## V$_2$MnBr$_6$ in C2/m
r2SCAN+rVV10 results
remark: not the ground state; doubtful
hole mass (harmonic mean over directions): 5.952 m_e

## Hf$_4$Te$_3$SeH$_4$I$_4$ in R3m
SCAN+rVV10 results
hole mass (harmonic mean over directions): 0.626 m_e

## NaLa2TlSe3S in Pm
r2SCAN results
hole mass (harmonic mean over directions): 0.406 m_e
energy of mixing from NaLa2TlSe4 and NaLa2TlS4 in the P2/m structure: -1.790 meV/atom

## MgHgZn$_2$TeSe$_3$ in Cm
PBEsol results
hole mass (harmonic mean over directions): 0.196 m_e
energy of mixing from MgHgZn2Se4 and MgHgZn2Te4 in the I-42m structure: 8.468 meV/atom

## BaTaSbO$_6$ in P312
r2SCAN results
hole mass (harmonic mean over directions): 2.124 m_e
shear modulus (Hill average): 40.54 GPa
Young's modulus (Hill average): 106.5 GPa
energy of mixing from BaTa2O6 and BaSb2O6 in the P-31m structure: 33.23 meV/atom
Poisson's ratio (Hill average): 0.314
longitudinal speed of sound in a polycrystal: 4.887 km/s

## Sn3GeSe4 in Cmc21
LDA results
hole mass (harmonic mean over directions): 0.361 m_e

## GeP in P$\bar{3}$m1, 2D sheet, 2 monolayers
rev-vdW-DF2 results
hole mass (harmonic mean over directions): 1.146 m_e

## Mg$_2$HfTi$_3$O$_{10}$ in Cm
r2SCAN results
remark: doubtful
hole mass (harmonic mean over directions): 1.103 m_e

## CsAlH$_2$ in Cmcm
PBEsol results
hole mass (harmonic mean over directions): 0.288 m_e
shear modulus (Hill average): 7.42 GPa
Young's modulus (Hill average): 19.48 GPa
Poisson's ratio (Hill average): 0.313
longitudinal speed of sound in a polycrystal: 3.045 km/s

## LaSbO4 in C2/c
rSCAN results
remark: doubtful
hole mass (harmonic mean over directions): 2.030 m_e

## half-Heusler ZrNiGe in F-43m
r2SCAN results
hole mass (harmonic mean over directions): 0.537 m_e

## K3HSe2O8 in C2/m
r2SCAN results
remark: doubtful
hole mass (harmonic mean over directions): 3.372 m_e

## Pb$_2$CdO$_2$I$_2$ in C2/m, 2D sheet, 2 monolayers
LDA results
hole mass (harmonic mean over directions): 1.032 m_e

## Rb4IBr3F4 in Amm2
r2SCAN-L results
hole mass (harmonic mean over directions): 2.062 m_e

## Ca$_3$SiO$_4$Br$_2$ in P$\bar{1}$
r2SCAN+rVV10 results
remark: doubtful
hole mass (harmonic mean over directions): 3.621 m_e

## In$_2$Al$_3$PAs$_4$ in Cm
r2SCAN+SOC results
hole mass (harmonic mean over directions): 0.224 m_e

## Fr2KAlCl6 in #225
GAM results
remark: doubtful
hole mass (harmonic mean over directions): 2.650 m_e

## Cu$_4$Hg$_2$Si$_2$Te$_3$S$_5$ in Pm
r2SCAN results
remark: doubtful: the gap is so narrow that the bands may be inverted
hole mass (harmonic mean over directions): 0.416 m_e

## Al$_4$SnSiSe$_2$ in I$\bar{4}$
PBEsol results
hole mass (harmonic mean over directions): 0.474 m_e
shear modulus (Hill average): 27.37 GPa
Young's modulus (Hill average): 70.67 GPa
highest zone-centre vibration of the computed cell: 423.4 cm⁻¹
energy of mixing from Al2SiSe and Al2SnSe in the I-42d structure: 10.18 meV/atom
Poisson's ratio (Hill average): 0.291

## CuSO$_4$ in P2$_1$/m, 2D sheet, 2 monolayers
rVV10 results
remark: not the ground state; doubtful
hole mass (harmonic mean over directions): 2.142 m_e

## ZrSn$_2$S$_6$ in P$\bar{3}$1m, 2D sheet, 1-layer-thick film
GLLB-SC results
hole mass (harmonic mean over directions): 0.544 m_e

## Sb$_4$S$_2$SeTe$_3$ in Cm, 2D sheet, 1-layer-thick film
LDA results
hole mass (harmonic mean over directions): 0.655 m_e

## Cs$_3$Ag$_3$As$_2$ in R$\bar{3}$m
r2SCAN results
hole mass (harmonic mean over directions): 1.022 m_e
shear modulus (Hill average): 7.80 GPa
Young's modulus (Hill average): 20.85 GPa
elastic constant C11: 32.33 GPa
elastic constant C12: 11.71 GPa
elastic constant C13: 16.50 GPa

## Cs2TlCl5 in I4mm
SOGGA results
hole mass (harmonic mean over directions): 2.507 m_e